Simulation summary

Formula  Space group  Theory  Modulus of rigidity (G) [GPa]  Young's modulus of elasticity [GPa]  Transverse contraction ratio  Theoretical density [g/cm3]  Bulk modulus B [GPa]  A<sub>U</sub>
La<sub>4</sub>Pt<sub>5</sub>Au<sub>2</sub>  P2/m, No. 10  r²SCAN  25.2  69.4  0.38  12.4  89.0  0.85